DFT results

[HSE06 ΔSCF on r2SCAN+rVV10 geometries] bare Ge(100), with buckled dimers (p(2×2)), surface Ge atom (bonded to 3 Ge, and to N of the adsorbate; 0.7 Å below the adsorbate-free surface's top heavy atom; one of 2 alike) beside the adsorbed product of the step N2H4 → NHNH2* + H* (N2H4 dissociates at a bond to H), coverage 0.78 per nm² (remark: a 3p hole stands in for the 3d one; the product may have lower forms): EB(Ge 3d5/2) (adsorbate-free surface E_vac = 0, calibrated to one experimental line) = 34.28 eV, Ge 3d5/2 CLS relative to the substrate component = 0.46 eV
[r2SCAN ΔSCF on r2SCAN+rVV10 geometries] buckled-dimer Si0.5Ge0.5(100)p(2×2) surface without adsorbates, surface Ge atom (bonded to 2 Si and Ge, and to Hf of the adsorbate; 0.2 Å below the adsorbate-free surface's top heavy atom) beside intact adsorbed Hf(NMe2)4, θ = 0.82 nm⁻² (remark: its lab check passed, but had no case like this; one random arrangement of the alloy; a 3p hole stands in for the 3d one; a bond of the surface opens): EB(Ge 3d5/2) (adsorbate-free surface E_vac = 0, calibrated to one experimental line) = 33.36 eV, Ge 3d5/2 CLS relative to the substrate component = -0.56 eV, initial-state contribution to the Ge 3d5/2 core-level shift relative to the substrate peak = -0.55 eV, final-state term of ΔEB(Ge 3d5/2) relative to the substrate peak = -0.01 eV